Calculated properties

freestanding (001)-oriented Hf$_{0.5}$Zr$_{0.5}$O$_{2}$ thin film 6 cation layers thick, cut from the ferroelectric orthorhombic Pca2_1 phase, polar along c, alternating Hf/Zr cation planes, 26 Å² surface cell with 4 H$_{2}$O added per face, faces named after the polarization direction as cut
functional: r²SCAN+rVV10
remark: this method missed its lab check; the film left that phase as it relaxed, and what it became depends on the search; rough, as the bare film leaves this phase
adsorption energy per H$_{2}$O relative to the bare film (negative if favorable): -1.210 eV